formula & space group & system & functional & calculated band gap [eV] \\
\hline
ordered Sn$_{0.2}$Si$_{0.8}$ & Imma, orthorhombic & on the lattice of GeSi4 & GGA-PBE & 0.00 \\
weberite-type O$_7$TaY$_3$ & C222$_1$, orthorhombic & - & optB88-vdW & 3.59 \\
BrClInK & P4mm, tetragonal & +1% biaxial strain in the (100) plane & GGA-PBEsol & 2.41 \\
BiLi$_4$Nb$_2$O$_{12}$Ta & R3, rhombohedral & +3% uniaxial strain along [0001] & GGA-PBEsol & 1.78 \\